Computed values

With DFT (r2SCAN), we obtain for Zr7Mg2N9 in #164 an elastic shear modulus of 145 GPa and a Young's modulus of 359 GPa.